Computed values

4H-carborundum [P63mc], interstitial Ni, 4H phase, neutral defects at a density of 1×10^20 cm^-3; r2SCAN + T-matrix and Boltzmann transport (remark: this method missed its lab check); mean phonon-defect scattering rate (2 THz) 0.55 ns⁻¹; mean phonon-defect scattering rate (3 THz) 5.0 ns⁻¹; mean phonon-defect scattering rate (4 THz) 59 ns⁻¹; mean phonon-defect scattering rate (6 THz) 120 ns⁻¹; mean phonon-defect scattering rate (8 THz) 50 ns⁻¹; mean phonon-defect scattering rate (12 THz) 51 ns⁻¹
beta-gallium sesquioxide, C substituting for O, 3-fold O site with 2 tetrahedral Ga neighbors, q = +4, C relaxes off-site into a C_i–V_O-like configuration, without free-carrier scattering, defect density 1e20 cm^-3; HSE06 (partly with r2SCAN force constants) + T-matrix and Boltzmann transport (remark: the same calculation in r2SCAN missed its lab check on dopants that give free carriers; the defect's scattering is probably a little low; rough, as an atom is too loosely held to be harmonic); mean phonon-defect scattering rate (1.5 THz) 78 ns⁻¹; mean phonon-defect scattering rate (2 THz) 120 ns⁻¹; mean phonon-defect scattering rate (3 THz) 260 ns⁻¹; mean phonon-defect scattering rate (4 THz) 260 ns⁻¹; mean phonon-defect scattering rate (6 THz) 220 ns⁻¹